tellurium dioxide [C2] by r²SCAN (remark: signs depend on the cell's orientation) => ionic contribution to the clamped EO tensor element r43 -11.1 pm/V, ionic contribution to the clamped EO tensor element r22 -5.65 pm/V, ionic contribution to the clamped EO tensor element r61 -5.84 pm/V, ionic contribution to the clamped EO tensor element r41 -5.47 pm/V, ionic contribution to the clamped EO tensor element r63 -4.13 pm/V, ionic contribution to the clamped EO tensor element r32 -2.43 pm/V
rock salt scandium antimonide [Fm-3m] by r²SCAN => superconducting Tc for a Coulomb pseudopotential of 0.10 0.00 K, superconducting Tc for a Coulomb pseudopotential of 0.16 0.00 K